Simulation summary

Ru(dmpd)2 adsorbed on Ru(10-15), dmpd: 2,4-dimethylpentadienyl
functional: RPBE//rev-vdW-DF2
remark: the same calculation in rev-vdW-DF2 missed its lab check; some starts fell apart, so it may be short-lived
adsorption energy (negative if bound): -1.27 eV
formation energy (against Ru(s), CH4(g) and H2(g)): 14.96 eV

MeNH2 adsorbed on hydroxylated monoclinic HfO2(-111), with 2.3 terminal OH and 2.3 bridging OH per nm², coverage 0.76 per nm², intact
functional: r2SCAN+rVV10
remark: not checked against measurements
adsorption energy (negative if bound): -1.59 eV

Al(N(CH3)2)2Br/Al3Sc(111) (Al/Sc termination)
functional: RPBE//rev-vdW-DF2
remark: the same calculation in rev-vdW-DF2 missed its lab check
adsorption energy (negative if bound): -0.57 eV
formation energy (against Al(s), HBr(g), CH4(g), NH3(g) and H2(g)): 2.63 eV

SiH4 adsorbed on amorphous Al2O3 with 7.2 OH per nm², coverage 0.90 per nm², intact
functional: RPA+rSE@PBEsol//r2SCAN+rVV10
remark: not checked against measurements; one small patch, and a learned potential made the glass; the surface is metastable, as it has a lower form; a bond of the surface opens
adsorption energy (negative if bound): -0.43 eV

NH3 adsorbed on zinc-blende ZnS(110), with one H2S for each top Zn, a third of them split into SH and H, coverage 0.82 per nm², intact
functional: r2SCAN+rVV10 in VASP
remark: not checked against measurements; the surface is metastable, as it has a lower form; at best metastable, as a reacted form is lower in r2SCAN+rVV10
adsorption energy (negative if bound): -0.49 eV

CH2CCCCH2/CoSi2(110) with mixed Co/Si termination
functional: optB88-vdW//rev-vdW-DF2
remark: the same calculation in rev-vdW-DF2 missed its lab check
adsorption energy (negative if bound): -3.14 eV
formation energy (against CH4(g) and H2(g)): 5.88 eV

AlCpCl2 adsorbed on Al-terminated θ-CuAl2(001)
functional: rev-vdW-DF2
remark: this method missed its lab check
adsorption energy (negative if bound): -1.75 eV
formation energy (against Al(s), CH4(g), HCl(g) and H2(g)): 1.91 eV

HCOOH adsorbed on TiN(111), with a full layer of O in the places of the next N, coverage 1.08 per nm², intact
functional: vdW-DF2
remark: not checked against measurements; an idealized termination; at best metastable, as a reacted form is lower in r2SCAN+rVV10; a bond of the surface opens
adsorption energy (negative if bound): -1.12 eV

acetylacetone (enol) adsorbed on bare cubic TaN(100), distorted, coverage 0.65 per nm², intact
functional: vdW-DF2
remark: the same calculation in r2SCAN+rVV10 missed its lab check; the thin slab distorts; the surface is metastable, as it has a lower form; at best metastable, as a reacted form is lower in r2SCAN+rVV10
adsorption energy (negative if bound): -2.53 eV

CO2 on Si-terminated NiSi2(111)
functional: optB88-vdW//rev-vdW-DF2
remark: the same calculation in rev-vdW-DF2 missed its lab check
adsorption energy (negative if bound): -0.30 eV
formation energy (against H2O(g), CH4(g) and H2(g)): 1.58 eV

MoCl5 adsorbed on freestanding graphene, coverage 0.77 per nm², intact
functional: rev-vdW-DF2//r2SCAN+rVV10
remark: not checked against measurements
adsorption energy (negative if bound): -0.65 eV

SiCl4 on fluorinated wurtzite ZnO(0001) (5.6 bridging F/nm²), coverage 0.92 per nm², intact
functional: ωB97M-V//r2SCAN+rVV10
remark: not checked against measurements; the slab has an unscreened polarization field; at best metastable, as a reacted form is lower in r2SCAN+rVV10; a bond of the surface opens
adsorption energy (negative if bound): -1.38 eV